{"compound": "Cs3Bi2", "space_group": "C2/c", "system": "Sn substituting for Bi, 25% Sn", "method": "LAK", "density of states within about 0.4 eV of the Fermi level [states/eV per atom]": 0.830}
{"compound": "B2Co5P", "space_group": "No. 69", "system": "ruthenium-for-cobalt substitution (4-fold site), 1 in every 20 substituted", "method": "HSE", "density of states within about 0.4 eV of the Fermi level [states/eV per atom]": 0.193, "spin polarisation near the Fermi level [%]": 15.96, "largest spin moment on one atom [μB]": 1.666}
{"compound": "Co2ZrSi2", "space_group": "I4/mmm", "method": "TM", "density of states within about 0.4 eV of the Fermi level [states/eV per atom]": 0.537}
{"compound": "Al6GaHf4Zn5", "space_group": "No. 8", "system": "short dopant–dopant distance", "method": "r²SCAN", "remark": "doubtful: the average over energy may be far from the value at the Fermi level itself, and can even change the other way", "density of states within about 0.4 eV of the Fermi level [states/eV per atom]": 0.257}
{"compound": "LaSeSrTe", "space_group": "No. 160", "system": "neutral selenium antisite on the tellurium site, 28 atoms/cell", "method": "HSE", "density of states within about 0.4 eV of the Fermi level [states/eV per atom]": 0.371}
{"compound": "Au12Ge", "space_group": "No. 204", "system": "palladium-for-gold substitution, 1 in every 24 substituted", "method": "r²SCAN", "remark": "doubtful", "density of states within about 0.4 eV of the Fermi level [states/eV per atom]": 0.348}
{"compound": "K3O9PbTa2", "space_group": "No. 164", "system": "neutral potassium monovacancy (site 1 of 2), 30 atoms/cell", "method": "AM05", "density of states within about 0.4 eV of the Fermi level [states/eV per atom]": 0.543}
{"compound": "Co3Cr", "space_group": "No. 221", "method": "rev-vdW-DF2", "density of states within about 0.4 eV of the Fermi level [states/eV per atom]": 1.333, "spin polarisation near the Fermi level [%]": -25.01, "largest spin moment on one atom [μB]": 0.934}
{"compound": "CuMgNiSc", "space_group": "No. 216", "system": "hafnium-for-scandium substitution, 1 in every 8 substituted", "method": "HSE", "density of states within about 0.4 eV of the Fermi level [states/eV per atom]": 0.525}
{"compound": "BiRu2AlO6", "space_group": "R3", "system": "neutral Al vacancy, 40-atom cell", "method": "AM05", "remark": "doubtful: the smearing may have much effect on the result", "density of states within about 0.4 eV of the Fermi level [states/eV per atom]": 0.672, "spin polarisation near the Fermi level [%]": -5.32, "net spin moment of the cell [μB]": 1.372, "largest spin moment on one atom [μB]": 0.536}
{"compound": "IrO6Sc2", "space_group": "No. 136", "system": "neutral fluorine interstitial, 36 atoms/cell", "method": "OFR2", "density of states within about 0.4 eV of the Fermi level [states/eV per atom]": 0.575}
{"compound": "AlGa2Pt3Zr3", "space_group": "No. 38", "method": "GGA-PBEsol", "density of states within about 0.4 eV of the Fermi level [states/eV per atom]": 0.386}
{"compound": "Ag4Au4Li3", "space_group": "No. 8", "method": "vdW-DF-cx", "density of states within about 0.4 eV of the Fermi level [states/eV per atom]": 0.257}
{"compound": "O2Se3Y4", "space_group": "No. 12", "method": "SCAN+rVV10", "density of states within about 0.4 eV of the Fermi level [states/eV per atom]": 0.310}
{"compound": "Sc2Te", "space_group": "P4/nmm", "method": "GGA-PBEsol", "density of states within about 0.4 eV of the Fermi level [states/eV per atom]": 0.991}
{"compound": "C3Hf7", "space_group": "No. 166", "method": "optB86b-vdW", "density of states within about 0.4 eV of the Fermi level [states/eV per atom]": 0.612}
{"compound": "HfN6NbTi4", "space_group": "No. 99", "method": "HSE03", "density of states within about 0.4 eV of the Fermi level [states/eV per atom]": 0.337}
{"compound": "Zr4SnS8", "space_group": "R-3m", "system": "neutral S interstitial, 26-atom cell", "method": "r2SCAN+SOC", "density of states within about 0.4 eV of the Fermi level [states/eV per atom]": 0.386}
{"compound": "Pt3Se8Ta", "space_group": "No. 164", "system": "phosphorus-for-selenium substitution (site 2 of 4), 1 in every 24 substituted", "method": "HSE06+D3(BJ)", "density of states within about 0.4 eV of the Fermi level [states/eV per atom]": 0.216}
{"compound": "AgCa2Ge4Pt3", "space_group": "No. 115", "method": "LDA", "density of states within about 0.4 eV of the Fermi level [states/eV per atom]": 0.456}
{"compound": "Ga8N3P3Sb2", "space_group": "P1", "system": "O substituting for N (site 3 of 3), 1 in 6", "method": "r2SCAN+SOC", "density of states within about 0.4 eV of the Fermi level [states/eV per atom]": 0.101}
{"compound": "L12 TiAl3", "space_group": "Pm-3m", "system": "Pb substituting for Ti, 1 in 8", "method": "r²SCAN", "density of states within about 0.4 eV of the Fermi level [states/eV per atom]": 0.523}
{"compound": "Ti5Ni3Pd3Al", "space_group": "Imm2", "method": "GGA-PBEsol", "density of states within about 0.4 eV of the Fermi level [states/eV per atom]": 1.091, "energy of mixing from Ti5Ni6Al and Ti5Pd6Al in the Immm structure [meV/atom]": 36.26}
{"compound": "Ru6CoAg", "space_group": "P4/mmm", "system": "neutral Ag-on-Co antisite, 32-atom cell", "method": "optB88-vdW", "density of states within about 0.4 eV of the Fermi level [states/eV per atom]": 1.387}
{"compound": "Ba2Ni3P8Pd", "space_group": "No. 115", "method": "HISS+SOC", "remark": "doubtful", "density of states within about 0.4 eV of the Fermi level [states/eV per atom]": 0.220}
{"compound": "InPd4Y5", "space_group": "No. 123", "system": "calcium-for-yttrium substitution (14-fold site), 1 in every 20 substituted", "method": "HSE", "density of states within about 0.4 eV of the Fermi level [states/eV per atom]": 0.499}
{"compound": "Au3Ag6In2", "space_group": "C2/m", "method": "r²SCAN", "density of states within about 0.4 eV of the Fermi level [states/eV per atom]": 0.264}
{"compound": "As6Bi2Sn3", "space_group": "No. 8", "system": "lead-for-tin substitution (site 3 of 3), 1 in every 9 substituted", "method": "SOGGA", "density of states within about 0.4 eV of the Fermi level [states/eV per atom]": 0.290}
{"compound": "Pd3Pt", "space_group": "No. 187", "system": "gold-for-platinum substitution, Au doping level: 25%", "method": "HSE12s", "density of states within about 0.4 eV of the Fermi level [states/eV per atom]": 1.188}
{"compound": "CHf2N5Zr4", "space_group": "No. 47", "method": "BEEF-vdW", "density of states within about 0.4 eV of the Fermi level [states/eV per atom]": 0.315}
{"compound": "CGaMnMo", "space_group": "No. 164", "method": "GGA-PBEsol", "density of states within about 0.4 eV of the Fermi level [states/eV per atom]": 0.506, "spin polarisation near the Fermi level [%]": -23.64, "largest spin moment on one atom [μB]": 2.010}
{"compound": "Pd3Si4Sr2Zn", "space_group": "No. 115", "method": "M11-L", "density of states within about 0.4 eV of the Fermi level [states/eV per atom]": 0.417}